Task: estimate the DFT (PBE) result for Zn2SnGeN4 [Pc].
Answer: formation energy -0.04 eV per atom

Task: estimate the DFT (LDA) result for MnFe6Co [I4/mmm].
Answer: magnetic moment 2.04 μB per atom

Q: What does MACE-MPA-0 (machine-learned potential) give for ZrTiSn2Te8 [P2/m] (remark: doubtful: it includes the strain energy of another functional's geometry)?
A: The formation energy is -0.44 eV per atom.

Task: estimate the DFT (PBEsol) result for Pd2Ni2SiGe3 [Pm] (-1.5% (001) biaxial strain).
Answer: density of states within about 0.2 eV of the Fermi level 0.315 states/eV per atom, energy relative to the unstrained cell 4.442 meV/atom and mean in-plane stress, positive in tension -3.315 GPa

Task: estimate the optB88-vdW result for Al3B5N8 [Cm] (+2% axial strain in the [100] direction) (remark: doubtful).
Answer: hole mass (harmonic mean over directions) 0.801 m_e

Task: estimate the rVV10 result for GaAlB2P4 [Pmm2].
Answer: lowest optical phonon at the zone centre (negative if imaginary) -128.6 cm⁻¹

Q: What does DFT (PBEsol) give for AgCu2Sb [F-43m] (at 6 gigapascals)?
A: The density of states within about 0.2 eV of the Fermi level is 0.323 states/eV per atom and the mean Fermi velocity is 6.233 10⁵ m/s.

Task: estimate the LDA (VWN) result for AuFeTe2 [P-3m1].
Answer: magnetic moment 0.00 μB per atom